rhombohedral Mg2PBr (No. 166); DFT (r2SCAN); effective mass of holes in the a–b plane: 0.53 mₑ; hole effective mass along c: 24 mₑ
monoclinic PtY6Te5 (No. 12); r2SCAN+rVV10; number of 4d electrons per yttrium atom in filled states: 2.1; centre of gravity of the occupied Y 4d states with respect to the Fermi energy: -2.86 eV; number of 5d electrons per platinum atom in filled states: 8.7; centre of gravity of the occupied Pt 5d states with respect to the Fermi energy: -3.82 eV; number of 5s electrons per tellurium atom in filled states: 1.7; centre of gravity of the occupied Te 5s states with respect to the Fermi energy: -12.40 eV
tetragonal BiYLa (No. 139); r2SCAN+rVV10; number of 6s electrons per bismuth atom in filled states: 1.6; centre of gravity of the occupied Bi 6s states with respect to the Fermi energy: -11.25 eV; number of 6p electrons per bismuth atom in filled states: 3.7; centre of gravity of the occupied Bi 6p states with respect to the Fermi energy: -2.85 eV
ZrRuRhAl (F-43m); DFT (r2SCAN); avg. Bader vol. (Zr): 11.9 Å^3; avg. Bader vol. (Ru): 21.2 Å^3; avg. Bader vol. (Rh): 20.9 Å^3; avg. Bader vol. (Al): 7.6 Å^3
orthorhombic cesium tetrabromogallate (No. 62); r2SCAN+rVV10 shifted to the HSE06 gap; refractive index in the long-wavelength limit: 1.75; ε∞: 3.08; refractive index at 589 nm: 1.79; optical anisotropy Δn in the long-wavelength limit: 0.015; double refraction for 589 nm light: 0.016; reciprocal dispersive power: 32
tetragonal IrNi2Co (No. 119); DFT (r2SCAN); G-modulus: 109 GPa; Young's modulus E: 283 GPa; Poisson ratio: 0.30; density ρ: 13 g/cm^3; B: 238 GPa; Ranganathan–Ostoja-Starzewski anisotropy index: 0.82
orthorhombic ZnSrOTe (No. 36); DFT (r2SCAN); energy above hull (E_hull): 47 meV atom⁻¹; E_coh: 3.89 eV atom⁻¹; density ρ: 5.19 g/cm^3; formation energy per atom including spin-orbit coupling: -1.787 eV atom⁻¹
orthorhombic Sn2Ga2Ca2O9 (No. 60); DFT (r2SCAN); enthalpy of formation: -2.38 eV atom⁻¹
monoclinic SnRb4O3 (No. 9); r2SCAN+rVV10; calculated SOC-corrected minimum direct gap: 2.19 eV
monoclinic PtVGe (No. 11); hybrid DFT (HSE06); calculated band gap Eg: 0.00 eV
rhombohedral NaCoC2O6 (No. 148); r2SCAN+U; avg. Bader vol. (Na): 8.0 Å^3; avg. Bader vol. (Co): 7.3 Å^3; avg. Bader vol. (C): 3.0 Å^3; avg. Bader vol. (O): 12.6 Å^3
tetragonal Cr4CaC4 (No. 87); DFT (r2SCAN); reflectance at 450 nm: 41 %; reflectance at 550 nm: 47 %; reflectance at 633 nm: 48 %; reflectance at 650 nm: 48 %
triclinic Fe3Cr2SbP6O24 (No. 1), Sb-121 Moessbauer spectrometry; DFT (r2SCAN); Sb IS vs. InSb: 9.33 mm/s; quadrupole coupling eQV_zz at the Sb site: 1.87 mm/s; Sb-site Vzz: -4.26 ×10²¹ V/m²; electric field gradient asymmetry η at the antimony nucleus: 0.38
tetragonal SnPdNiLaSb (No. 129); DFT (r2SCAN); number of 5d electrons per lanthanum atom in filled states: 2.2; centre of gravity of the occupied La 5d states with respect to the Fermi energy: -2.36 eV; number of 4f electrons per lanthanum atom in filled states: 0.2; centre of gravity of the occupied La 4f states with respect to the Fermi energy: -1.71 eV; number of 3d electrons per nickel atom in filled states: 9.0; centre of gravity of the occupied Ni 3d states with respect to the Fermi energy: -1.69 eV
C6H16Cl2N2Pd (Cc); r2SCAN + SOC; bandgap (r2SCAN, SOC included): 2.62 eV
hexagonal In3CoY8 (No. 186); DFT (r2SCAN); Y 4d PDOS at EF (states/eV/Y atom): 0.11; Co 3d PDOS at EF (states/eV/Co atom): 0.056; In 5s PDOS at EF (states/eV/In atom): 0.004; In 5p PDOS at EF (states/eV/In atom): 0.054